Simulation summary

According to r2SCAN-L, a tellurium dopant on a chlorine site (4-fold site) in potassium trichloride (KCl3) (P-1, No. 2) (1 in 24) has a total magnetic moment per cell of 1.004 Bohr magnetons and a maximum atom-resolved spin moment of 0.425 Bohr magnetons.
At the DFT (PBEsol) level, Ba substituting for Cs in CsGdS2 (R-3m) (1 in 7) (remark: doubtful) shows a total magnetic moment per cell of 49.22 Bohr magnetons and a maximum atom-resolved spin moment of 6.929 Bohr magnetons.
At the LAK level, Hf substituting for Al in CuAlTe2 (I-42d) (25% Hf) shows a total magnetic moment per cell of 1 Bohr magnetons and a maximum atom-resolved spin moment of 0.603 Bohr magnetons.
At the r2SCAN meta-GGA level, a silicon dopant on an antimony site (next to 4 Ga) in InGaPSb (P-4m2, No. 115) (1 in 8) (remark: doubtful) shows a total magnetic moment per cell of 0.255 Bohr magnetons and a maximum atom-resolved spin moment of 0.028 Bohr magnetons.